First-principles data

compound & space group & system & theory & result \\
\hline
monoclinic PbCO$_{2}$Cl & C2/m, #12 & +1% biaxial strain in the (010) plane & MACE-MPA-0 (machine-learned potential) & E(ε) − E(0) 0.372 meV per atom; average of the two in-plane principal stresses (tension taken as positive) 0.343 GPa \\
tetragonal MgLaGe$_{2}$ (magnesium lanthanum germanide) & P4/mmm, #123 & - & optPBE-vdW & θ$_{D}$ from elastic constants 282.8 K \\